First-principles data

We ran r2SCAN+rVV10 on AgBi2O2(PO4) (Pna21) and found that its B_0 is 86 GPa.